## SnTi2HfS8 [P2/m], neutral Hf_i, 24-atom cell, from the pure elements
GAM results
remark: doubtful: it includes the strain energy of another functional's geometry
defect formation energy: -1.78 eV

## Mg2ZrPt3 [P-3m1], neutral Pt vacancy (next to 5 Mg and 3 Zr), 36-atom cell, from the pure elements
DFT (r2SCAN) results
defect formation energy: 1.67 eV

## ordered Mg2.5Zn0.5In [C2/m], neutral Zn_In, 32-atom cell, from the pure elements
DFT (r2SCAN) results
defect formation energy: 0.25 eV

## Y3Ni8Ag [Cm], neutral Y-on-Ni antisite (site 2 of 4), 36-atom cell, from the pure elements
hybrid DFT (HSE06) results
remark: doubtful: it includes the strain energy of another functional's geometry
defect formation energy: 2.24 eV

## ScYCSe [R3m], neutral Sc_Y, 64-atom cell, from the pure elements
r2SCAN+SOC results
remark: doubtful: it includes the strain energy of another functional's geometry
defect formation energy: 0.15 eV

## MgC5P2H16O9Cl2 [P-1], neutral V_C (site 4 of 5), 70-atom cell, from the pure elements
r2SCAN+rVV10 results
defect formation energy: -0.41 eV

## Ca6Al2O [C2/m], neutral O interstitial, 36-atom cell, from the pure elements
hybrid DFT (HSE06) results
remark: doubtful: it includes the strain energy of another functional's geometry
defect formation energy: -6.28 eV

## Al4Ga2AsSb5 [Pmm2], neutral Li_i, 24-atom cell, from the pure elements
DFT-PBEsol results
defect formation energy: 0.00 eV